DFT results

cubic zinc-blende ZnO with 25% of the cations substituted by Mg, zero external stress, random alloy modelled by one Zn36Mg12O48 SQS by DFT (LDA) (remark: not checked against measurements) -> lattice parameter a 4.495 Å